Ca2CuZn4Ge3 in C222, As incorporated on the Ge sublattice (AsGe) (4-fold site), site fraction 1/9 by vdW-DF3-opt1 -> density of states within about 0.4 eV of the Fermi energy 0.263 states/eV per atom
Ti3ZnN in Cmcm, Cu substituting for Zn, 16.7% Cu by PBEsol -> density of states within about 0.4 eV of the Fermi energy 0.720 states/eV per atom
Ag2V3S6Se in P31m, neutral Se-on-Ag antisite defect (Se_Ag), 36-atom supercell by HSE06 (remark: doubtful: the cells may differ in a second way, such as a distortion that only some of them made, so their differences needn't come from the stated change) -> density of states within about 0.4 eV of the Fermi energy 0.379 states/eV per atom
YbCuAs2 in P4/nmm, Ge incorporated on the As sublattice (GeAs) (8-fold site), site fraction 1/16 by PBEsol -> density of states within about 0.4 eV of the Fermi energy 2.134 states/eV per atom
HfNbCN in P3m1, Mo incorporated on the Hf sublattice (MoHf) (next to 6 N), 25% Mo doping by PBEsol -> density of states within about 0.4 eV of the Fermi energy 0.397 states/eV per atom
In5N2PAs2 in Cm by r²SCAN -> density of states within about 0.4 eV of the Fermi energy 0.083 states/eV per atom
CsCl-type PdCu, Hf incorporated on the Cu sublattice (HfCu), 6.25% Hf doping by vdW-DF3-opt1 (remark: doubtful: the average over energy may be far from the value at the Fermi level itself, and can even change the other way) -> density of states within about 0.4 eV of the Fermi energy 0.502 states/eV per atom
Cr3Si-type Nb3Rh, Hf incorporated on the Nb sublattice (HfNb), site fraction 1/24 by N12 -> density of states within about 0.4 eV of the Fermi energy 0.907 states/eV per atom
Ce2Si7 in Cmmm, Sn substituting for Si (4-fold site), 1 in 28 by BEEF-vdW -> density of states within about 0.4 eV of the Fermi energy 1.180 states/eV per atom
InFeF3 in Pm-3m, Pb incorporated on the In sublattice (PbIn), site fraction 1/8 by r²SCAN (remark: doubtful: the cells may be in different spin or electronic states, so their differences needn't come from the stated change) -> density of states within about 0.4 eV of the Fermi energy 0.498 states/eV per atom
ordered Hf0.5Ti0.5Si in C2 by OFR2 -> density of states within about 0.4 eV of the Fermi energy 0.387 states/eV per atom, mixing energy relative to TiSi and HfSi in the Cmcm structure 23.22 meV/atom
V3Fe in Pm-3n, Zn substituting for Fe, 1 in 8 by PBEsol -> density of states within about 0.4 eV of the Fermi energy 0.873 states/eV per atom
La2Ni4GaSi3 in P-4m2, neutral Ga-on-Ni antisite defect (GaNi) (site 2 of 3), 30-atom supercell by LDA -> density of states within about 0.4 eV of the Fermi energy 0.628 states/eV per atom
Ti4NbGa3 in I4/mmm, Ge incorporated on the Ga sublattice (GeGa) (14-fold site), site fraction 1/12 by SCAN+rVV10 -> density of states within about 0.4 eV of the Fermi energy 0.618 states/eV per atom
PdAu in C2/m, neutral Pd vacancy (VPd), 36-atom supercell by HSEsol -> density of states within about 0.4 eV of the Fermi energy 0.469 states/eV per atom
Hf3RhCoCuAl3 in P-6, neutral Co-on-Al antisite defect (CoAl), 27-atom supercell by HSE06 -> density of states within about 0.4 eV of the Fermi energy 0.313 states/eV per atom, spin polarization near E_F 0.71 %, maximum local spin moment 1.915 μ_B